Simulation summary

Q: What does LDA give for the PdNi(10-10) surface in P-3m1 (9.2 Å film)?
A: The DOS within ~0.2 eV of E$_F$ is 1.705 states/eV per atom, the spin polarization near the Fermi level is -67.76 % and the max. atomic spin moment m$_s$ is 0.781 μ_B.

Q: What does r2SCAN give for the Fe(111) surface in Fm-3m (3.9 Å film) (remark: doubtful)?
A: The DOS within ~0.2 eV of E$_F$ is 1.868 states/eV per atom.

Task: estimate the PBE result for the hexagonal NbSi$_2$(0001) surface (8.8 Å film).
Answer: DOS within ~0.2 eV of E$_F$ 0.750 states/eV per atom

Task: estimate the PBEsol result for the TiCoSi(100) surface in Pnma (12.1 Å film).
Answer: DOS within ~0.2 eV of E$_F$ 0.919 states/eV per atom

Q: What does PBE give for rutile WO$_2$ in P4$_2$/mnm?
A: The DOS within ~0.2 eV of E$_F$ is 0.265 states/eV per atom.

Task: estimate the LDA result for the (110) surface of Ti2MoAl in Fm-3m (4.4 Å film).
Answer: DOS within ~0.2 eV of E$_F$ 1.596 states/eV per atom

Task: estimate the PBE result for the D022 VNi$_3$(100) surface in I4/mmm (7.1 Å film).
Answer: DOS within ~0.2 eV of E$_F$ 1.257 states/eV per atom

Task: estimate the AM05 result for the (111) surface of HfRh3 in Pm-3m (6.8 Å film).
Answer: DOS within ~0.2 eV of E$_F$ 1.200 states/eV per atom

Task: estimate the PBE result for the Co$_2$CSe(100) surface in Pmn2$_1$ (4.2 Å film).
Answer: DOS within ~0.2 eV of E$_F$ 1.030 states/eV per atom

Q: What does PBEsol give for the RuPt(11-20) surface in P-6m2 (5.5 Å film)?
A: The DOS within ~0.2 eV of E$_F$ is 1.679 states/eV per atom.

Task: estimate the PBEsol result for the 4H hexagonal Ag(0001) surface (7.3 Å film).
Answer: DOS within ~0.2 eV of E$_F$ 0.297 states/eV per atom

Q: What does PBE give for TaMo in Cmmm?
A: The DOS within ~0.2 eV of E$_F$ is 0.671 states/eV per atom and the mean Fermi speed is 6.888 10⁵ m/s.

Task: estimate the PBE result for the CuZnS$_2$(11-20) surface in P3m1 (9.4 Å film).
Answer: DOS within ~0.2 eV of E$_F$ 0.551 states/eV per atom

Task: estimate the PBE result for the (100) surface of Ti2BC in P21/m (8.7 Å film).
Answer: DOS within ~0.2 eV of E$_F$ 0.354 states/eV per atom

Q: What does PBEsol give for the TaRu$_2$Al(110) surface in P4/mmm (8.7 Å film)?
A: The DOS within ~0.2 eV of E$_F$ is 0.583 states/eV per atom.

Q: What does LDA give for a free-standing 2D crystal of TaSeS in R3m (3 layers)?
A: The DOS within ~0.2 eV of E$_F$ is 0.666 states/eV per atom.

Task: estimate the PBE result for NiSi$_2$ in P-3m1.
Answer: DOS within ~0.2 eV of E$_F$ 0.290 states/eV per atom and mean Fermi speed 9.620 10⁵ m/s

Q: What does PBEsol give for the bct In(100) surface (15.4 Å film) (remark: doubtful)?
A: The DOS within ~0.2 eV of E$_F$ is 0.384 states/eV per atom.

Task: estimate the PBE result for the HfTiGe$_2$Si$_2$(110) surface in F222 (8.7 Å film).
Answer: DOS within ~0.2 eV of E$_F$ 0.599 states/eV per atom

Task: estimate the PBE result for the TaCu(10-10) surface in R-3m (4.8 Å film).
Answer: DOS within ~0.2 eV of E$_F$ 0.880 states/eV per atom

Task: estimate the PBE+D3(BJ) result for a free-standing 2D crystal of 1T-TaS$_2$ (4 layers).
Answer: DOS within ~0.2 eV of E$_F$ 0.478 states/eV per atom

Q: What does PBE give for the In$_2$Bi(11-20) surface in P6$_3$/mmc (10.8 Å film)?
A: The DOS within ~0.2 eV of E$_F$ is 0.472 states/eV per atom.

Task: estimate the PBE result for a film with its surfaces parallel to the (100) planes of Y$_3$Ag$_2$ (about 8 Å thick, with Au for the outermost Ag).
Answer: DOS within ~0.2 eV of E$_F$ 1.355 states/eV per atom

Task: estimate the PBE result for the ScNbSiGe(010) surface in Pmc2$_1$ (15.5 Å film).
Answer: DOS within ~0.2 eV of E$_F$ 0.574 states/eV per atom

Q: What does LDA give for the Ti$_4$CN(100) surface in C2/m (4.5 Å film)?
A: The DOS within ~0.2 eV of E$_F$ is 0.620 states/eV per atom.

Task: estimate the PBE result for the RuNiGaAl(110) surface in P4mm (8.4 Å film).
Answer: DOS within ~0.2 eV of E$_F$ 0.541 states/eV per atom

Q: What does PBE give for the RuNiAl$_2$(110) surface in P4/mmm (6.4 Å film)?
A: The DOS within ~0.2 eV of E$_F$ is 0.518 states/eV per atom.

Q: What does PBEsol give for a film with its surfaces parallel to the (110) planes of CrCo (about 9 Å thick ({100} on the underlying cubic axes), with Mn for the outermost Cr) (remark: doubtful)?
A: The DOS within ~0.2 eV of E$_F$ is 1.217 states/eV per atom, the spin polarization near the Fermi level is -16.99 % and the max. atomic spin moment m$_s$ is 2.927 μ_B.

Q: What does r2SCAN give for a film with its surfaces parallel to the (0001) planes of Pb (about 15 Å thick, with Sn for the outermost Pb)?
A: The DOS within ~0.2 eV of E$_F$ is 0.599 states/eV per atom.

Task: estimate the LDA result for a sheet of SrHfTe6 in Amm2 (1 layer).
Answer: DOS within ~0.2 eV of E$_F$ 0.390 states/eV per atom

Q: What does PBE give for the WGeSi(110) surface in I4mm (7.0 Å film)?
A: The DOS within ~0.2 eV of E$_F$ is 0.658 states/eV per atom.

Q: What does PBE give for a film with its surfaces parallel to the (110) planes of CoGa (about 12 Å thick)?
A: The DOS within ~0.2 eV of E$_F$ is 0.599 states/eV per atom.